Formula & Space group & Theory & Remark & Result \\
\hline
SnTiO$_{3}$ & P2$_{1}$/m & r2SCAN+rVV10 & - & hole effective mass m$_{h}$* harmonically averaged over directions 1.127 m0 \\
LaTi$_{2}$Ir$_{2}$ & I4/mmm & WC & - & heat of formation -0.76 eV/atom \\
LaYGa$_{2}$Zn$_{2}$ & P$\bar{3}$m1 & BLYP & doubtful: it includes the strain energy of another functional's geometry & heat of formation -0.51 eV/atom \\
double perovskite Ba$_{2}$ScTaO$_{6}$ & Fm$\bar{3}$m & DFT (PBEsol) & without LO-TO splitting & top zone-centre optical mode 809 cm⁻¹ \\